Calculated properties

r²SCAN gives MgMnAl₉ in P6₃/mmc a mass density of 2.77 g/cm³. r²SCAN+U gives Sr₂FePtO₆ in P2₁/c a mass density of 7.10 g/cm³. r²SCAN+U gives CrTiVO6 in P42nm a mass density of 4.55 g/cm³. r²SCAN gives In9Sn2Bi in P4/mmm a mass density of 7.52 g/cm³. r²SCAN+U gives NiPtF₆ in Fm3̄m a mass density of 5.06 g/cm³. In experiments on NiPtF6 (LiSbF6 type, R-3), the density is 6.35 g/cm³ (powder). r²SCAN gives LaRhGeSi in P2₁/m a mass density of 7.18 g/cm³. r²SCAN predicts that La₂RhZn₃Ge₄ in P4̄m2 has a mass density of 7.43 g/cm³. r²SCAN predicts that CaLaF₅ in C2/c has a mass density of 4.60 g/cm³.